DFT results

compound; space group; system; theory; remark; mean density of states in a window of roughly ±0.2 eV centred on EF [states/eV per atom]
Cu2In3Mg3Rh; -; (10-10)-oriented film, ~13 Å thick, indexed on the ordered crystal's axes, outermost In replaced by Ga; AM05; doubtful; 0.361
Mo2Ti; I4/mmm, No. 139; (110) facet, thickness t = 6.6 Å; MVS; -; 1.038